Calculated properties

## SiH2Br2* → SiHBr2* + H* on the Si-terminated TaSi2(10-12) surface
harmonic transition-state theory on optB88-vdW//rev-vdW-DF2 results
remark: the same calculation in rev-vdW-DF2 missed its lab check on barriers; it probably has a faster way to split
log10(k_f/s⁻¹) at 200 °C: 13.0
log10(k_f/s⁻¹) at 300 °C: 13.1
log10(k_f/s⁻¹) at 400 °C: 13.1
lg(k_rev/s⁻¹) at 300 °C, site-normalised, unit coverages: 9.2
reactive sticking coefficient at 300 °C (log10): 0.0

## vacancy of oxygen at the 180-degree domain wall on (010) in polar orthorhombic (Pca21) Hf0.5Zr0.5O2, Pbca-type DW (tetragonal-mode reversal, no polar-layer shift), alternating (001) cation planes, charge state +2, 4-coordinate O site at (0.25, 0.25, 0.25) of the nonpolar parent, 53 Å² of DW per defect, DW migration with O crossing the cation plane
r²SCAN+rVV10 results
remark: not checked against measurements; uncorrected for its images' field, which can attract the wall
easier-direction activation barrier for a domain-wall step across the defect: 1.226 eV
energy barrier for the domain wall to step through the defect in the harder direction: 1.242 eV
E_a for domain-wall motion past the defect (overall, easy direction): 1.241 eV
overall activation energy for the domain wall to cross the defect, harder direction: 1.311 eV

## amorphous InGaZnO4 of low density (4.75 g/cm³), O atom (bonded to 1 In, 1 Ga and 1 Zn at 1.85 to 2.11 Å), defect-free, quenched sample 4
LAK on r²SCAN geometries results
remark: such values missed their lab check; a learned potential made the glass
oxygen-17 quadrupolar coupling C_Q: 2.82 MHz

## amorphous Al2O3 with 7.2×10¹⁴ OH/cm², (3-aminopropyl)triethoxysilane adsorbed, surface cell area 1.11 nm²
optB88-vdW//r²SCAN+rVV10 results
remark: not checked against measurements; crowded by its periodic images; one patch of a glass that a learned potential made; the slab has a lower form
adsorption energy of the intact molecule, negative when bound: -2.49 eV

## free pair of neutral cesium and tungsten atoms, most stable electronic state found
scalar-relativistic r²SCAN results
ε_HOMO(R = 0.9 Å): -4.00 eV
ε_HOMO(R = 1 Å): -3.98 eV
ε_HOMO(R = 1.1 Å): -3.96 eV
ε_HOMO(R = 1.2 Å): -4.26 eV
ε_HOMO(R = 1.3 Å): -4.44 eV
ε_HOMO(R = 1.4 Å): -4.33 eV

## adsorbed CH3 on Mo(110) (cyclopentadienyl precoverage 2.3 nm⁻²), supercell area of 1.75 nm²
rev-vdW-DF2 results
adsorbate net charge from Bader charge analysis: -0.55 e
adsorption-induced work function change: 0.05 eV
ω_max of the adsorbate (harmonic): 2770 cm⁻¹

## OH-terminated a-MoO3 (4.1 OH/nm²) as a model for molybdenum native oxide, MoO2Cl2 adsorbed on a full inhibitor layer of butanethiol (bound by BuSH + OH* → C4H9S* + H2O; 4.1 per nm²), surface cell area 1.46 nm²
transition-state theory on HSE06-D3(BJ)//r²SCAN+rVV10 results
remark: not checked against measurements; one patch of a glass that a learned potential made; with estimated vibrations
Arrhenius E_a for molecular desorption at 400 °C: 0.58 eV
base-10 logarithm of the rate constant for desorption of the intact molecule in s⁻¹ at 250 °C: 10.8
base-10 logarithm of the rate constant for desorption of the intact molecule in s⁻¹ at 400 °C: 12.1
base-10 logarithm of the rate constant for desorption of the intact molecule in s⁻¹ at 550 °C: 12.9

## α-cristobalite SiO2(101) with 4.9 F per nm², etch step (*O)SiF3 + CH3F(g) → *OCH3 + SiF4(g) (CH3F breaking the last Si-O back bond; once the site has reacted with 2 HF), 1.63 nm² cell
transition-state theory on r²SCAN+rVV10 results
remark: this method missed its lab check on barriers
log10 of the rate per empty site in s⁻¹ for gas-phase reactant at 1 Torr crossing the barrier at 25 °C: -38.7
log10 of the rate per empty site in s⁻¹ for gas-phase reactant at 1 Torr crossing the barrier at 250 °C: -21.6
log10 of the rate per empty site in s⁻¹ for gas-phase reactant at 1 Torr crossing the barrier at 600 °C: -12.2
log10 of the rate coefficient in s⁻¹ for crossing the activation barrier from the adsorbed state, 25 °C: -35.0
log10 of the rate coefficient in s⁻¹ for crossing the activation barrier from the adsorbed state, 250 °C: -15.1
log10 of the rate coefficient in s⁻¹ for crossing the activation barrier from the adsorbed state, 600 °C: -4.5

## free pair of neutral aluminum and bismuth atoms, lowest state found, referenced to the free atoms
scalar-relativistic PBE0 results
remark: not checked against measurements
interatomic potential energy U(r) at r = 0.25 Å: 10110.0 eV
interatomic potential energy U(r) at r = 0.3 Å: 6509.0 eV
interatomic potential energy U(r) at r = 0.35 Å: 4407.2 eV
interatomic potential energy U(r) at r = 0.4 Å: 3088.5 eV
interatomic potential energy U(r) at r = 0.45 Å: 2210.9 eV
interatomic potential energy U(r) at r = 0.5 Å: 1614.0 eV

## surface-bound CH3CH(CH2)CH3 on the mixed Al/Ni-terminated (110) plane of NiAl, supercell area of 0.94 nm²
optB88-vdW//rev-vdW-DF2 results
remark: not checked against measurements
integral formation energy per adsorbate at 1.1 nm⁻², CH4(g)/H2(g) references: 2.52 eV
integral formation energy per adsorbate at 2.1 nm⁻², CH4(g)/H2(g) references: 2.43 eV
integral formation energy per adsorbate at 3.2 nm⁻², CH4(g)/H2(g) references: 2.43 eV
integral formation energy per adsorbate at 4.3 nm⁻², CH4(g)/H2(g) references: 2.41 eV
integral formation energy per adsorbate at 5.3 nm⁻², CH4(g)/H2(g) references: 2.76 eV

## O in place of one Si atom in the top plane of the Si-terminated hexagonal MoSi2(10-11) surface, O shifts off the site during geometry optimization
RPBE on rescaled rev-vdW-DF2 geometries results
remark: the same calculation in rev-vdW-DF2 missed its lab check on pure metals; metastable, as the impurity lies lower away from the site
substitutional formation energy E_f (μ_O from gaseous H2O minus H2, μ_Si from bulk solid Si): 0.54 eV
segregation energy E_seg with respect to the same type of site at a depth of 4.5 Å (negative if this site is favoured): -2.89 eV

## a-In-Ga-O (cation ratio In:Ga = 3:1), O atom (bonded to 4 In; 2.64 Å from the defect) at an O vacancy holding two H (charge +2; as one H on metal and a hydroxyl; the missing O was bonded to 3 In; nearest metals In at 1.8 Å, In at 2.2 Å, In at 2.3 Å, In at 3.7 Å and In at 3.7 Å)
HSE06 on r²SCAN geometries results
remark: such values missed their lab check; a learned potential made the glass
oxygen-17 quadrupolar coupling C_Q: 2.39 MHz

## free pair of neutral neon and silicon atoms, lowest state found, referenced to the free atoms
scalar-relativistic CCSD(T) results
remark: not checked against measurements
interatomic potential energy U(r) at r = 2.4 Å: 0.169 eV
interatomic potential energy U(r) at r = 2.6 Å: 0.072 eV
interatomic potential energy U(r) at r = 2.8 Å: 0.024 eV

## hydroxylated ZrO2(-111) in the monoclinic phase, with 4.5 bridging OH/nm², reaction O-H* + Ru(tmm)(CO)3 → O-Ru(CO)3(tmm·H)* (Ru(tmm)(CO)3 = tricarbonyl(trimethylenemethane)ruthenium) at a full inhibitor layer of 3-hexyne (bound by hexyne + H* → C6H11*; 3.0 per nm²), surface cell area 1.33 nm²
HSE06-D3(BJ)//r²SCAN+rVV10 results
remark: not checked against measurements; a higher saddle may lie on the way
E_TS − E(separated reactants): 3.20 eV
transition-state energy relative to the adsorbed state: 3.63 eV
ΔE‡ shift of the TS level by the inhibitor (inhibited − uninhibited, best site on each): 3.02 eV

## product complex of the gas-phase ligand exchange ZnCl2 + Zn(C2H5)2 → Zn(C2H5)Cl + Zn(C2H5)Cl, multiplicity: singlet
PW6B95-D3(BJ)//ωB97X-D3(BJ) results
remark: not checked against measurements
298 K enthalpy referenced to the isolated reactants: -116.8 kJ/mol

## isolated F adatom on the clean, Ti-terminated TiN(111) surface
rev-vdW-DF2 results
remark: the same calculation in r2SCAN+rVV10 missed its lab check on barriers; the program warned about an electronic state
lowest-barrier direction's hop activation energy: 0.292 eV

## amorphous SiO2 between TiN(001) electrodes with 1.7 more O per nm², O atom (bonded to 2 Si at 1.64 to 1.68 Å and 1 Ti at 2.49 Å; 2.4 Å into the amorphous SiO2 from the electrode's outer plane) in a stack
PBEsol ΔSCF on r²SCAN geometries results
remark: atoms' shifts narrowly missed their lab check; one small model of the interface; the oxide's binding energies are probably too high
oxygen 1s photoelectron binding energy E_b below the Fermi level, calibrated to one experimental reference line: 533.29 eV

## aqueous process that converts HCl + Y(OH)2(OSi(OH)3)(H2O) to Si(OH)4 + YCl(OH)2(H2O), 1 mol dm⁻³ in pure water, undissociated forms, no explicit solvent
DLPNO-CCSD(T)/CBS//B3LYP-D4 plus ωB97M-V/SMD solvation results
remark: checked against only a few measurements
Gibbs free energy change for the reaction at 25 °C: -60.0 kJ/mol

## vacuum-separated HfO2 (101) slab containing 8 cation planes and constructed from the non-centrosymmetric orthorhombic structure (space group Pca2_1), polar axis ∥ c, 3 O_ads (peroxide)/36 Å² on each face
r²SCAN+rVV10 results
remark: not checked against measurements
parent-crystal ΔE vs. bulk monoclinic (P21/c): 44.8 meV per cation

## the gas-phase dissociative electron attachment e⁻ + AlCl(NHtBu) → AlCl⁻ + NHtBu
CCSD(T)//ωB97X-D3(BJ) results
remark: not checked against measurements
thermochemical reaction threshold ΔE(0 K): 2.09 eV

## (22-43)[1-100] symmetric tilt grain boundary of hcp Os
r2SCAN results
nearest-neighbor Os-Os distance (shortest): 2.40 Å

## gas-phase dissociative ionization e⁻ + InF3(NHMe2) → InF2(NHMe2)⁺ + F + 2 e⁻
PBE0-D3(BJ)//ωB97X-D3(BJ) results
remark: not checked against measurements
thermochemical reaction threshold ΔE(0 K): 11.89 eV

## a-In-Ga-O (cation ratio In:Ga = 1:1), O atom (bonded to 1 In and 2 Ga at 1.81 to 2.19 Å), non-defective cell, melt-quench realization 3
LAK on r²SCAN geometries results
remark: such values missed their lab check; a learned potential made the glass
oxygen-17 quadrupolar coupling C_Q: 4.82 MHz

## F on O's site in amorphous In-Ga-Zn oxide (In:Ga:Zn = 3:1:2), at an O site originally bonded to Zn at 1.96 Å, Zn at 2.05 Å, In at 2.11 Å, In at 2.31 Å, Fermi level at the conduction band minimum, against ½F2 and ½O2
r2SCAN results
remark: a learned potential made the glass; not checked against measurements; one site in one model; in a larger cell the conduction band may take its electrons
E_form, charge state -1: 0.59 eV